Crystal & Case & Functional & Remark & Result \\
\hline
pristine TiN(100) & bis(ethylcyclopentadienyl)ruthenium adsorbed on a full inhibitor layer of (dimethylamino)dimethyl(octyl)silane (bound by SiMe2(nOct)(NMe2) → SiC12H28N* + ½ H2; 1.1 per nm²), 10 Pa gas pressure, 1.78 nm² cell & transition-state theory on r²SCAN+rVV10 & not checked against measurements; its electronic state is in doubt; with estimated vibrations & log10 of the fractional coverage of physisorbed or chemisorbed intact molecules in equilibrium with the gas at 250 °C, not counting reactions -8.6 \\
bare Ru(0001) & bis(ethylcyclopentadienyl)ruthenium adsorbed on a full inhibitor layer of 1-octanethiol (bound by OctSH → C8H17S* + ½ H2; 5.7 per nm²), 1.57 nm² cell, gas at 10 Pa & transition-state theory on r²SCAN+rVV10 & not checked against measurements; with estimated vibrations & log10 of the fractional coverage of physisorbed or chemisorbed intact molecules in equilibrium with the gas at 250 °C, not counting reactions -10.9 \\
amorphous HfO$_2$ with 6.7 OH/nm² & Hf(NO3)4 adsorbed on a full inhibitor layer of aniline (bound by aniline + OH* → C6H6N* + H2O; 4.2 per nm²), less one molecule per cell,, 10 Pa gas pressure, 1.19 nm² cell & transition-state theory on HSE06-D3(BJ)//r²SCAN+rVV10 & not checked against measurements; one patch of a glass that a learned potential made; with estimated vibrations & log10 of the fractional coverage of physisorbed or chemisorbed intact molecules in equilibrium with the gas at 250 °C, not counting reactions -7.2 \\
clean W(110) & TaCl5 adsorbed on a full inhibitor layer of aniline (bound by aniline → C6H6N* + ½ H2; 2.7 per nm²), 10 Pa gas pressure, 1.48 nm² cell & transition-state theory on rev-vdW-DF2//r²SCAN+rVV10 & not checked against measurements; with estimated vibrations & log10 of the fractional coverage of physisorbed or chemisorbed intact molecules in equilibrium with the gas at 400 °C, not counting reactions -7.0 \\
amorphous SiO2 with 4.1 OH per nm² & MoO2Cl2 adsorbed on a full inhibitor layer of (dimethylamino)dimethyl(3,3,3-trifluoropropyl)silane (bound by SiMe2(C2H4CF3)(NMe2) + H* → SiC5H10F3* + C2H7N; 2.1 per nm²), 1.45 nm² cell, gas at 10 Pa & transition-state theory on rev-vdW-DF2//r²SCAN+rVV10 & not checked against measurements; one patch of a glass that a learned potential made; the slab has a lower form; with estimated vibrations & log10 of the fractional coverage of physisorbed or chemisorbed intact molecules in equilibrium with the gas at 400 °C, not counting reactions -10.1 \\
clean Cu(111) & (tert-butylimido)tris(dimethylamido)tantalum adsorbed on a full inhibitor layer of aniline (bound by aniline → C6H6N* + ½ H2; 5.4 per nm²), less one molecule per cell,, 10 Pa gas pressure, 1.48 nm² cell & transition-state theory on rev-vdW-DF2//r²SCAN+rVV10 & not checked against measurements; with estimated vibrations & log10 of the fractional coverage of physisorbed or chemisorbed intact molecules in equilibrium with the gas at 250 °C, not counting reactions -10.9 \\